Computed values

ScAlCO (P6₃mc, No. 186), gap: HSE06, wavelength: 589, thickness: 500; an independent-particle absorption spectrum (r2SCAN+rVV10, shifted to HSE06's gap); theoretical absorption onset relative to the band gap: 1.31 eV; spread in the absorption edge across light polarizations: 0.16 eV; α at λ = 589 nm: 0.00 per μm; maximum theoretical power conversion efficiency (PCE) of a solar absorber layer 500 nm thick: 0.7 %; refractive index at a wavelength of 589 nm: 2.72; optical anisotropy Δn (589 nm): 0.295